Calculated properties

| Crystal | System | Theory | Remark | Bond distance R(F–Ti) [angstrom] | F–Ti bond length to the surface [angstrom] | Vertical offset Δz from the highest non-H atom of the pre-adsorption surface [angstrom] |
|---|---|---|---|---|---|---|
| bare C54-phase TiSi2(001) | F atom (bonded to Ti, and to Ti of the surface; one of 2 alike) of intact adsorbed TiF4, areal coverage of 0.64 per square nanometer | r2SCAN+rVV10 | the thin slab distorts; the surface is metastable, as it has a lower form | 2.02 | 1.96 | 2.0 |